DFT results

Calculations on C₁₀H₆F₂AuI₄N₂ (space group P1̄) with r²SCAN+D3(BJ) yield a density of 3.490 g/cm³, a mean distance to the nearest neighbour of 1.439 Å, a lattice constant a of 6.399 Å, a lattice constant b of 8.585 Å, a lattice constant c of 8.770 Å and a mean distance from the F site to its first shell of neighbours of 2.193 Å.
Calculations on Ag₂CuSn₄ (space group C2/m) with r²SCAN yield a density of 8.093 g/cm³, a mean distance to the nearest neighbour of 2.734 Å, a lattice constant a of 12.90 Å, a lattice constant b of 4.300 Å, a lattice constant c of 5.820 Å and a β of the conventional cell of 106.5 °.
With HSE, we obtain for GeMg₂O₆Ti (space group C2/m) a density of 4.700 g/cm³, a mean distance to the nearest neighbour of 1.937 Å, a lattice constant a of 9.354 Å, a lattice constant b of 2.836 Å, a lattice constant c of 7.071 Å and a β of the conventional cell of 93.04 °.
With r²SCAN, we obtain for CoNb₄Pt₃Si₄ (space group Pm) a density of 10.64 g/cm³, a mean distance to the nearest neighbour of 2.462 Å, a lattice constant a of 6.415 Å, a lattice constant b of 3.759 Å, a lattice constant c of 7.304 Å and a β of the conventional cell of 90.38 °.
With r²SCAN, we obtain for BaPbPt (space group P2₁3) a density of 9.291 g/cm³, a mean distance to the nearest neighbour of 2.896 Å, a lattice constant a of 7.280 Å and a mean distance from the Pb site to its 3 nearest neighbours of 2.674 Å.
With r²SCAN, we obtain for Cd₂Hg₂S₃Te (space group Cm) a density of 6.292 g/cm³, a mean distance to the nearest neighbour of 2.584 Å, a lattice constant a of 14.23 Å, a lattice constant b of 4.305 Å, a lattice constant c of 7.442 Å and a β of the conventional cell of 100.3 °.
Calculations on Ir₄NiPd (space group Amm2) with r²SCAN yield a density of 18.61 g/cm³, a mean distance to the nearest neighbour of 2.653 Å, a lattice constant a of 4.402 Å, a lattice constant b of 2.717 Å, a lattice constant c of 13.94 Å and a mean distance from the Ir site to its 12 nearest neighbours of 2.702 Å.
With r²SCAN, we obtain for Al₅As₃Ga₂P₄ (space group R3m) a density of 3.449 g/cm³, a mean distance to the nearest neighbour of 2.389 Å, a lattice constant a of 3.928 Å, a lattice constant c of 67.36 Å and a mean distance from the Ga site to its 4 nearest neighbours of 2.411 Å.
Calculations on O₁₂Tl₆W (space group R3̄) with HSE yield a density of 10.37 g/cm³, a mean distance to the nearest neighbour of 2.042 Å, a lattice constant a of 9.734 Å, a lattice constant c of 9.378 Å and a mean distance from the Tl site to its 7 nearest neighbours of 2.359 Å.
Calculations on CaPt2GaPb (space group P4/nmm) with r²SCAN yield a density of 11.12 g/cm³, a mean distance to the nearest neighbour of 2.755 Å, a lattice constant a of 4.218 Å, a lattice constant c of 11.87 Å and a mean distance from the Pb site to its 5 nearest neighbours of 2.749 Å.
With rVV10, we obtain for ReS₄Se₂V₂ (space group P3m1) a density of 5.589 g/cm³, a mean distance to the nearest neighbour of 2.443 Å, a lattice constant a of 3.231 Å, a lattice constant c of 18.87 Å and a mean distance from the V site to its 6 nearest neighbours of 2.384 Å.
Calculations on CaCl₂HgO₂Pb (space group Cm) with HSE yield a density of 6.185 g/cm³, a mean distance to the nearest neighbour of 2.376 Å, a lattice constant a of 12.06 Å, a lattice constant b of 3.751 Å, a lattice constant c of 7.710 Å and a β of the conventional cell of 122.0 °.
Experiment gives LiGaS2 (Pna21) a density of 2.94 g/cm³ (calculated X-ray density). With GGA-PBEsol, we obtain for LiGaS2 (space group Pmn21) a density of 2.883 g/cm³ and a mean distance to the nearest neighbour of 2.261 Å.
With r²SCAN, we obtain for Ag₃F₆Rb (space group Cmmm) a density of 5.169 g/cm³, a mean distance to the nearest neighbour of 2.185 Å, a lattice constant a of 8.012 Å, a lattice constant b of 11.77 Å, a lattice constant c of 3.565 Å and a mean distance from the F site to its first shell of neighbours of 2.244 Å.
With r²SCAN, we obtain for Au₇Pt (space group I4/mmm) a density of 18.98 g/cm³, a mean distance to the nearest neighbour of 2.868 Å, a lattice constant a of 4.154 Å and a mean distance from the Pt site to its 12 nearest neighbours of 2.886 Å.
With r²SCAN, we obtain for Cd₄Se₅Sn (space group R3̄m) a density of 6.718 g/cm³, a mean distance to the nearest neighbour of 2.859 Å, a lattice constant a of 4.071 Å, a lattice constant c of 49.77 Å and a mean distance from the Se site to its 6 nearest neighbours of 2.877 Å.
With r²SCAN, we obtain for HgPd₇ (space group Fm3̄m) a density of 12.57 g/cm³, a mean distance to the nearest neighbour of 2.806 Å, a lattice constant a of 7.935 Å and a mean distance from the Hg site to its 12 nearest neighbours of 2.806 Å.
Calculations on Ti2Si2MoC5 (space group P3m1) (P3m1 order with 12% unlike pairs) with r²SCAN yield a density of 4.279 g/cm³, a mean distance to the nearest neighbour of 1.943 Å, a lattice constant a of 3.193 Å and a lattice constant c of 27.06 Å.
Calculations on Al₃AsN₂ (space group I4̄m2) with r²SCAN yield a density of 3.725 g/cm³, a mean distance to the nearest neighbour of 2.020 Å, a lattice constant a of 3.433 Å, a lattice constant c of 13.91 Å and a mean distance from the Al site to its first shell of neighbours of 1.960 Å.
Calculations on Rb₃SbTe₄ (space group I4̄3m) with HSE yield a density of 4.144 g/cm³, a mean distance to the nearest neighbour of 3.073 Å, a lattice constant a of 8.930 Å and a mean distance from the Sb site to its 4 nearest neighbours of 2.728 Å.
Calculations on Fe₅GaNi₆ (space group C2/m) with r²SCAN yield a density of 8.565 g/cm³, a mean distance to the nearest neighbour of 2.472 Å, a lattice constant a of 12.32 Å, a lattice constant b of 5.123 Å, a lattice constant c of 4.310 Å and a β of the conventional cell of 91.58 °.
Calculations on FH₄InNa₂O₄ (space group P4/nmm) with HSE yield a density of 2.709 g/cm³, a mean distance to the nearest neighbour of 1.360 Å, a lattice constant a of 7.875 Å, a lattice constant c of 4.899 Å and a mean distance from the F site to its 4 nearest neighbours of 1.727 Å.
Calculations on GeNb₆Ti (space group Amm2) with r²SCAN yield a density of 8.033 g/cm³, a mean distance to the nearest neighbour of 2.821 Å, a lattice constant a of 3.398 Å, a lattice constant b of 9.059 Å, a lattice constant c of 9.106 Å and a mean distance from the Ge site to its 14 nearest neighbours of 3.016 Å.
Calculations on BIn₄P₅ (space group R3m) with r²SCAN yield a density of 4.503 g/cm³, a mean distance to the nearest neighbour of 2.383 Å, a lattice constant a of 4.013 Å, a lattice constant c of 49.57 Å and a mean distance from the In site to its 4 nearest neighbours of 2.515 Å.
Calculations on CuIn₂Yb (space group Cmcm) with r²SCAN yield a density of 8.985 g/cm³, a mean distance to the nearest neighbour of 2.775 Å, a lattice constant a of 4.367 Å, a lattice constant b of 10.64 Å, a lattice constant c of 7.417 Å and a mean distance from the Cu site to its 9 nearest neighbours of 2.862 Å.
Calculations on Se₇Y₅ (space group C2/m) with r²SCAN yield a density of 5.303 g/cm³, a mean distance to the nearest neighbour of 2.836 Å, a lattice constant a of 13.37 Å, a lattice constant b of 3.964 Å, a lattice constant c of 12.17 Å and a β of the conventional cell of 104.5 °.
Calculations on PdCuSb4 (space group P4/mmm) with r²SCAN yield a density of 7.645 g/cm³, a mean distance to the nearest neighbour of 2.851 Å, a lattice constant a of 4.671 Å, a lattice constant c of 6.540 Å and a mean distance from the Cu site to its 8 nearest neighbours of 2.852 Å.
Calculations on Hg₂MgTe₆Zn₃ (space group Pmm2) with HSE yield a density of 6.032 g/cm³, a mean distance to the nearest neighbour of 2.721 Å, a lattice constant a of 4.476 Å, a lattice constant b of 4.481 Å, a lattice constant c of 19.04 Å and a mean distance from the Hg site to its 4 nearest neighbours of 2.822 Å.
Calculations on AgCa₂Pd₃Sn₄ (space group P4̄m2) with r²SCAN yield a density of 7.158 g/cm³, a mean distance to the nearest neighbour of 2.810 Å, a lattice constant a of 4.541 Å, a lattice constant c of 11.05 Å and a mean distance from the Sn site to its first shell of neighbours of 2.689 Å.
Calculations on Mg₂MnN₄Zr (space group P2/m) with r²SCAN yield a density of 5.040 g/cm³, a mean distance to the nearest neighbour of 2.131 Å, a lattice constant a of 5.274 Å, a lattice constant b of 3.097 Å, a lattice constant c of 5.362 Å and a β of the conventional cell of 109.4 °.
With r²SCAN, we obtain for GePd₃Sr (space group Imma) a density of 7.656 g/cm³, a mean distance to the nearest neighbour of 2.606 Å, a lattice constant a of 5.652 Å, a lattice constant b of 9.099 Å, a lattice constant c of 8.089 Å and a mean distance from the Sr site to its 15 nearest neighbours of 3.415 Å.
Calculations on NiSi₅TaTi (space group P4/mmm) with r²SCAN yield a density of 6.571 g/cm³, a mean distance to the nearest neighbour of 2.592 Å, a lattice constant a of 3.665 Å, a lattice constant c of 8.050 Å and a mean distance from the Si site to its 12 nearest neighbours of 2.694 Å.